DFT results

Task: estimate the hybrid DFT (HSE06) result for Nb substituting for Mo next to P substituting for S in free-standing single-layer 2H-MoS2.
Answer: most stable charge with Fermi level in mid gap -1 e, highest stable charge 0.00 e and lowest stable charge -2 e

Task: estimate the dielectric-dependent range-separated hybrid r2SCAN result for complex of Zr_Mo and a nearby H adatom in unsupported monolayer 2H-MoTe2 (remark: a charge is only barely stable).
Answer: most stable charge with Fermi level in mid gap -1 e, highest stable charge 1 e and lowest stable charge -1 e

Q: What does rev-vdW-DF2 give for an Mo atom at an interstitial site inside a suspended 2H-WS2 monolayer?
A: The most stable charge with Fermi level in mid gap is 0.00 e.

Q: What does rev-vdW-DF2 give for an adatom of Ni on the S face on free-standing monolayer MoSSe (Janus 2H)?
A: The most stable charge with Fermi level in mid gap is 0.00 e.